Computed values

- α-quartz SiO2 in P3221, no. 154, complex of P at the Si position and P at the Si position, M_tot = 1 μ_B at q = -1, M_tot = 0 μ_B at q = -2, metastable state at q = -1: DFT-r2SCAN (remark: one charge is never the lowest (negative U); one vibration describes it poorly; such values missed their lab check) Huang Rhys factor (charge -1, from the geometry of charge -2) 71, effective phonon energy (charge -1, along the -1/-2 configuration coordinate) 19 meV, Huang Rhys factor (charge -2, from the geometry of charge -1) 62, effective phonon energy (charge -2, along the -1/-2 configuration coordinate) 24 meV, emission width at 0 K (hole capture at charge -2) 0.54 eV
- the gas-phase oxidative addition Ir(EtCp)(CO) + NH3 → IrH(EtCp)(NH2)(CO): PW6B95-D3(BJ)//ωB97X-D3(BJ) (remark: the same calculation in ωB97M-V missed its lab check on activation energies; strong spin-orbit coupling is left out) activation enthalpy at 298 K (from separated reactants, singlet path) -39.9 kJ/mol
- bare (010) β-Ga2O3, C atom (in C6H16NSi; bonded to H, N and 2 C; C-N 1.52 Å, C-C 1.53 Å) of reacted SiH3(NiPr2) (split into C6H16NSi (on Ga and O) and H (on Ga)), surface coverage 0.73 nm⁻²: r2SCAN+rVV10 (remark: the surface is metastable, as it has a lower form; other products may be lower) bond length C-H 1.09 Å, height above the adsorbate-free surface's top heavy atom 2.7 Å
- (110) face of bare tantalum, ordered monolayer of the carboxylic acid C3H6O2 (R-COOH → RCOO* + ½ H2, R = ethyl), packing density 5.21 molecules/nm², 2 per supercell: rev-vdW-DF2 (remark: a carboxylate has bent over, and binds through its carbon too) mean number of bonds to the surface 8 per molecule, mean bond length from the molecule's O to the surface's Ta 2.25 Å, mean bond length from the molecule's C to the surface's Ta 2.54 Å